| Formula | Symmetry | Method | Remark | net magnetization [μ_B/atom] |
|---|---|---|---|---|
| (SBr2)(POBr3) | P-1, triclinic | r2SCAN+D4 | - | 0.00 |
| GdIr3 | Pm-3m, cubic | DFT-r2SCAN | - | 0.00 |
| LiNiGaF6 | P42nm, tetragonal | DFT-r2SCAN | the magnetic order is undecided | 0.22 |
| MgHf | Pm-3m | DFT-r2SCAN | - | 0.00 |
| K2CaXeO6 | Fm-3m, cubic | DFT-PBE | - | 0.00 |
| RbPd2Tl2 | I4/mmm, tetragonal | DFT-r2SCAN | - | 0.00 |
| AlHTe | I212121 | DFT-r2SCAN | - | 0.00 |
| ScAl(OH)6 | R-3, rhombohedral | PBE0 | - | 0.00 |
| Be2AlB6 | Immm, orthorhombic | r2SCAN+rVV10 | - | 0.00 |
| Rb2LaSbS4 | Cm, monoclinic | DFT-r2SCAN | - | 0.00 |
| Ni9Se2S6 | I4/mmm, tetragonal | DFT-PBE | - | 0.00 |
| Zr6Pd2Pt | I4/mcm, tetragonal | DFT-r2SCAN | - | 0.00 |
| monoclinic Pt3Si | - | DFT-r2SCAN | - | 0.00 |
| UZrIr6 | P4/mmm, tetragonal | DFT-r2SCAN | - | 0.00 |
| CaCd2Sb2 | P-3m1 | r2SCAN+rVV10 | - | 0.00 |
| ThTi2H6 | Imm2 | DFT-r2SCAN | - | 0.00 |
| AgBa2TaO6 | Fm-3m, cubic | DFT-PBE | - | 0.00 |
| copper iron tin sulphide (Cu2FeSnS4) | Pmn21, orthorhombic | DFT-r2SCAN | - | 0.00 |
| BiCoTe | P213, cubic | DFT-r2SCAN | - | 0.00 |
| Rb2MnICl3 | I4mm, tetragonal | r2SCAN+U+rVV10 | - | 0.00 |
| FeOsCl8 | C2/c | r2SCAN+U+rVV10 | - | 0.00 |
| Lu2WO6 | Aea2, orthorhombic | DFT-HSE06 | - | 0.00 |
| VRe3 | Pm-3n, cubic | DFT-r2SCAN | - | 0.00 |
| Rb4Ge9 | I4mm, tetragonal | DFT-r2SCAN | - | 0.00 |
| AgBiTeSe | R3m | DFT-HSE06 | - | 0.00 |
| Nb3Ru5B2 | P4/mbm, tetragonal | DFT-r2SCAN | - | 0.00 |
| La-438 (La4Ni3O8) | I4/mmm, tetragonal | r2SCAN+rVV10 | the magnetic order is undecided | 0.04 |
| Sr3LaCrTc3O12 | P1, triclinic | DFT-r2SCAN | - | 0.00 |
| ScCo4As2 | P42/mnm, tetragonal | DFT-r2SCAN | - | 0.85 |
| CsRa2Br5 | I4/mcm | DFT-PBE | - | 0.00 |
| RbBi | P21/c, monoclinic | r2SCAN+rVV10 | - | 0.00 |
| TaB2 | P63/mmc | DFT-PBE | - | 0.00 |